Simulation summary

Pb3HfNb2O9 (#65) was studied in MACE-MPA-0 (machine-learned potential), where its lowest zone-centre optic mode frequency (negative when imaginary) equals -60.07 1/cm.

Within MACE-MPA-0 (machine-learned potential), K2NbBiO6 (#225) is found to have an atomic volume of 14.4 Å³/atom.

Mg2Sn2As3 (#160) ((10-10) biaxial strain, ε = -3%) was studied in PBE, where its lattice constant a equals 4.096 Å, its cell length c equals 34.30 Å, its mass density equals 5.248 g/cm^3, its mean NN distance equals 2.721 Å, its smallest first-neighbour distance of magnesium equals 2.630 Å and its longest Mg–neighbour distance in the first coordination sphere equals 2.941 Å.

Within PBE+D3(BJ), MgZnCl4 (#10) (at the lattice parameters of MgCdCl4) is found to have a lowest zone-centre optic mode frequency (negative when imaginary) of 84.00 1/cm, a direction-averaged optical dielectric constant of 3.081 and a mean long-wavelength refractive index of 1.755.